Computed values

Crystal & Method & Remark & Result \\
\hline
film of Pm$\bar{3}$m HfRu(110) on Pca2$_1$ Bi$_2$MoO$_6$(100) & r2SCAN+rVV10 & this method failed a lab check: work of separation & interfacial work of separation 2.96 J/m^2 \\
I$\bar{4}$ ZnAl$_2$Te$_4$(100) on an I4/m Ba$_2$CaWO$_6$(110) substrate & r2SCAN+rVV10 with HSE06 band edges & - & VBO (ZnAl$_2$Te$_4$ relative to Ba$_2$CaWO$_6$) 1.21 eV; CBO (ZnAl$_2$Te$_4$ relative to Ba$_2$CaWO$_6$) -0.84 eV \\
film of P$\bar{3}$m1 Sc$_2$C(0001) on P6$_3$mc ZnO(0001)A & r2SCAN+rVV10 & this method failed a lab check: work of separation & interfacial work of separation 3.51 J/m^2 \\
a-La$_{0.6}$Al$_{0.4}$O$_{1.5}$/GaAs interface & r2SCAN meta-GGA & a learned potential made the glass; this method failed its lab check & density ρ of the insulating film 5.110 g/cm³; optical permittivity of the dielectric 3.589 \\
film of Fm$\bar{3}$m TiN(100) on Cmc2$_1$ MoP$_2$(010) & r2SCAN+rVV10 & - & interfacial work of separation 1.16 J/m^2; shortest film–substrate distance 2.44 Å; work function difference (TiN minus MoP$_2$) -2.12 eV \\
film of Pm$\bar{3}$m Ti$_3$AlC(110) on Pbcn MgTe$_2$O$_5$(001) & r2SCAN+rVV10 & this method failed a lab check: work of separation & interfacial work of separation 5.25 J/m^2 \\
P6/mmm TaB$_2$(0001)/I4$_1$/amd TiO$_2$(112) & r2SCAN+rVV10 with HSE06 band edges & this method failed a lab check: a barrier's change between two metals on one substrate & electron Schottky barrier 0.20 eV; hole Schottky barrier 3.39 eV \\
Si(111) contacted by La$_5$Si$_3$, with interfacial Pt & r2SCAN meta-GGA & - & interfacial energy -0.56 J/m^2 \\